Formula & Symmetry & Theory & m_e* [m_0] \\
\hline
SrTeS3 & Pnma & r2SCAN+rVV10 & 0.80 \\